DFT-r2SCAN predicts that Sc3Hf4TaN8 (R-3m) has a ΔEf of -1.95 eV atom⁻¹.

DFT-r2SCAN gives the (1 0 1) surface of nickel digermanide (NiGe₂) (Pnnm) (no spin) a workfunction of 4.58 eV.

DFT-HSE06 gives Ta₂SbO₆F₃ (P3̄c1) a theoretical bandgap energy of 5.61 eV.

r²SCAN+rVV10 predicts that Sr5Ti4NbN10 (P4/n) has a shear modulus of elasticity of 47 GPa and an elastic modulus (E) of 127 GPa.